Computed values

## monoclinic MgBeSe2 (Cm)
DFT-HSE06 results
a: 12.89 Å
length of lattice vector b: 3.867 Å
cell length c: 6.922 Å

## CdSbO3 (R3)
DFT-r2SCAN results
a: 5.668 Å
cell length c: 14.58 Å

## monoclinic Au3Ag2In3 (C2/m)
DFT-r2SCAN results
a: 9.312 Å
length of lattice vector b: 3.712 Å
cell length c: 9.396 Å

## orthorhombic Cs2Te3 (Immm), point defect Sb(Te) (4-fold site), site fraction 1/21
DFT-HSE06 results
remark: doubtful: the cells may differ in a second way, such as a distortion that only some of them made, so their differences needn't come from the stated change
a: 4.551 Å
length of lattice vector b: 8.959 Å
cell length c: 11.15 Å
average distance from the impurity site to the 4 nearest atoms: 3.076 Å
change in cell volume per atom: 2.765 %

## rhombohedral Ba2AuN (R-3m), point defect As(N), site fraction 1/13
DFT-HSE06 results
a: 4.115 Å
cell length c: 23.95 Å
average distance from the impurity site to the 6 nearest atoms: 3.136 Å
change in cell volume per atom: 2.300 %

## tetragonal Y2RuNi (P4/mmm)
DFT-PBEsol results
a: 3.366 Å
cell length c: 6.620 Å
calculated density: 7.475 g/cm³
⟨dNN⟩: 2.898 Å
smallest interatomic separation: 2.897 Å

## tetragonal ordered PbSe0.8Te0.2 (I4/mmm)
DFT-HSE06 results
a: 4.422 Å
cell length c: 31.19 Å
calculated density: 8.057 g/cm³
⟨dNN⟩: 3.074 Å
smallest interatomic separation: 3.043 Å

## rhombohedral Fe2CoPd3Ni2 (R3m), point defect Li(Ni) (next to 3 Fe, 6 Ni and 3 Pd), 12.5% Li doping
DFT-PBEsol results
a: 2.621 Å
cell length c: 50.26 Å
average distance from the impurity site to the 12 nearest atoms: 2.583 Å
change in cell volume per atom: 0.239 %

## monoclinic ordered Rb1.5K0.5CuP (Pm)
DFT-r2SCAN results
a: 6.207 Å
length of lattice vector b: 5.916 Å
cell length c: 6.516 Å

## tetragonal CrIr5 (P4/mmm), point defect Ni(Ir) (site 2 of 3), site fraction 1/45
DFT-r2SCAN results
a: 2.696 Å
cell length c: 11.31 Å
average distance from the impurity site to the 12 nearest atoms: 2.707 Å
change in cell volume per atom: -0.400 %

## 4H hexagonal Ag, point defect Ca(Ag) (site 2 of 2), site fraction 1/36
DFT-r2SCAN results
a: 2.919 Å
cell length c: 9.542 Å
average distance from the impurity site to the 12 nearest atoms: 2.979 Å
change in cell volume per atom: 1.643 %

## trigonal ordered Hf0.5Ti0.5SiO4 (P3)
DFT-r2SCAN results
a: 5.622 Å
cell length c: 9.290 Å

## PtSe2, Ga substituting for Pt in a sheet, 1 in 12
DFT-r2SCAN results
a: 3.693 Å
geometric thickness (center to center of the outermost atoms): 2.736 Å
average distance from the impurity site to the 6 nearest atoms: 2.593 Å
per-atom area change ΔA/A0: -0.583 %

## Cu2CdGeTe4 (I-42m), Y substituting for Cd, 1 in 4
DFT-r2SCAN results
a: 6.234 Å
cell length c: 12.04 Å
average distance from the impurity site to the 4 nearest atoms: 2.944 Å
change in cell volume per atom: 2.028 %

## rhombohedral Hf2Nb2VC5 (R-3m), point defect Mo(Nb), site fraction 1/8
DFT-r2SCAN results
a: 3.181 Å
cell length c: 38.40 Å
average distance from the impurity site to the 6 nearest atoms: 2.224 Å
change in cell volume per atom: -0.338 %

## orthorhombic Ba2HgS3 (Pnma), point defect O(S) (site 1 of 3), site fraction 1/24
DFT-HSE06 results
a: 9.001 Å
length of lattice vector b: 4.323 Å
cell length c: 17.32 Å
average distance from the impurity site to the 2 nearest atoms: 2.317 Å
change in cell volume per atom: -0.935 %